orthorhombic Rb2Zn3S4 (space group Ibam, orthorhombic) by GGA-PBE -> energy of formation -1.0 eV/atom
hexagonal GdTaB4 (space group P6/mmm, hexagonal) by r2SCAN meta-GGA -> largest atomic moment 6.99 μB, size of the spin polarisation at Fermi level 15 %